{"formula": "Zr5Zn", "sg": "P-62m, No. 189", "xc": "HISS", "DOS within ~0.2 eV of EF [states/eV per atom]": 0.494, "Hill shear modulus [GPa]": 54.96, "polycrystalline Young's modulus (Hill) [GPa]": 138.6, "C11 [GPa]": 164.6, "C12 [GPa]": 47.89, "C13 [GPa]": 68.65}
{"formula": "NbMoCu6", "sg": "P4/mmm, No. 123", "case": "constrained to the NbMoAl6 lattice", "xc": "PBEsol+SOC", "DOS within ~0.2 eV of EF [states/eV per atom]": 1.127, "largest local magnetic moment (spin contribution) [Bohr magnetons]": 1.306, "maximum on-site orbital magnetic moment (absolute value) [Bohr magnetons]": 0.015}